Computed values

1. BeSiSb2 [I-42d]: r2SCAN's bands fitted to HSE06's (with spin-orbit coupling) E_g used (HSE06+SOC) 0.73 eV
2. Sc2SeS2 [Immm]: r2SCAN's bands fitted to HSE06's (with spin-orbit coupling) E_g used (HSE06+SOC) 1.86 eV